Calculated properties

- Ti₃₃.₃₃O₆₆.₆₇ glass, Cr atom occupying a Ti site (Cr_{Ti}), site average: HSE06 (remark: this method failed its lab check; a learned potential made the glass) effective correlation energy U (charge +1) 0.45 eV, effective correlation energy U (charge 0) 0.30 eV
- amorphous LaAlO3, Zr on La's site, mean over sites: HSE06 (remark: this method failed its lab check; a learned potential made the glass) effective correlation energy U (charge 0) 0.20 eV
- Y₄₀O₆₀ glass, interstitial Ni atom (Niᵢ), site average: HSE06 (remark: this method failed its lab check; a learned potential made the glass) effective correlation energy U (charge +2) 1.85 eV, effective correlation energy U (charge +1) 1.11 eV
- Si₃₃.₃₃O₆₆.₆₇ glass, Bi atom occupying a Si site (Bi_{Si}), site average: HSE06 (remark: this method failed its lab check; a learned potential made the glass; HSE06 spreads holes too much in silica; only 3 of 6 sites gave a value) effective correlation energy U (charge 0) 1.32 eV